Calculated properties

## Fe4Pt5 (I4/mmm), (301)-oriented surface
the study of adsorption in BEEF-vdW (on RPBE's structures) results
standard deviation of the oxygen adsorption energy over the BEEF-vdW ensemble: 0.19 eV
σ(E_ads) of CO from the BEEF-vdW ensemble: 0.17 eV
BEEF-vdW ensemble uncertainty in the adsorption energy difference between O and CO: 0.26 eV

## RbZr2OTe2 (P4/mmm), (001) surface
the study of adsorption in BEEF-vdW (on RPBE's structures) results
standard deviation of the oxygen adsorption energy over the BEEF-vdW ensemble: 0.28 eV
σ(E_ads) of H2O from the BEEF-vdW ensemble: 0.16 eV
BEEF-vdW ensemble uncertainty in the adsorption energy difference between O and H2O: 0.25 eV

## CoNi (R-3m), (0001) surface, slab: large
the study of adsorption in BEEF-vdW (on RPBE's structures) results
standard deviation of the oxygen adsorption energy over the BEEF-vdW ensemble: 0.19 eV

## Zr3Si2S (Pmmn), (001)-oriented surface, slab: large
the study of adsorption in BEEF-vdW (on RPBE's structures) results
standard deviation of the oxygen adsorption energy over the BEEF-vdW ensemble: 0.31 eV

## La2SnSb2Te3 (P4/nmm), (001)-oriented surface, slab: large
the study of adsorption in BEEF-vdW (on RPBE's structures) results
standard deviation of the oxygen adsorption energy over the BEEF-vdW ensemble: 0.45 eV

## BaIrO2 (Cmcm), (110)-oriented surface
the study of adsorption in BEEF-vdW (on RPBE's structures) results
standard deviation of the oxygen adsorption energy over the BEEF-vdW ensemble: 0.26 eV
σ(E_ads) of CO from the BEEF-vdW ensemble: 0.22 eV
BEEF-vdW ensemble uncertainty in the adsorption energy difference between O and CO: 0.32 eV

## MnAs (Fm-3m), (100) surface, slab: large
the study of adsorption in BEEF-vdW (on RPBE's structures) results
standard deviation of the oxygen adsorption energy over the BEEF-vdW ensemble: 0.20 eV

## Hg2Hf2Zr2N3 (P-3m1), (0001)-oriented surface, slab: large
the study of adsorption in BEEF-vdW (on RPBE's structures) results
standard deviation of the oxygen adsorption energy over the BEEF-vdW ensemble: 0.22 eV